Calculated properties

With r2SCAN-D4//PBE0-D3(BJ), we obtain for the gas-phase reaction [GaCl2(OiPr)]2 → 2 GaCl2(OiPr) (remark: not checked against measurements) an enthalpy of dissociation at 298 K of 234.8 kJ mol⁻¹.

With r2SCAN-D4//PBE0-D3(BJ), we obtain for the gas-phase reaction [ZnMe(SH)]2 → 2 ZnMe(SH) (remark: not checked against measurements) an enthalpy of dissociation at 298 K of 79.6 kJ mol⁻¹.

Calculations on the gas-phase reaction Cu2(iPr-amd)2 → 2 Cu(iPr-amd) (iPr-amd: N,N'-diisopropylacetamidinate) with optB88-vdW//PBE0-D3(BJ) (remark: not checked against measurements) yield a ΔH_diss(298 K) of 419.3 kJ mol⁻¹.

Calculations on the gas-phase reaction [V(OMe)4]2 → 2 V(OMe)4 with r2SCAN-D4//PBE0-D3(BJ) (remark: not checked against measurements; a ground state's spin is unsure) yield an enthalpy of dissociation at 298 K of 103.6 kJ mol⁻¹.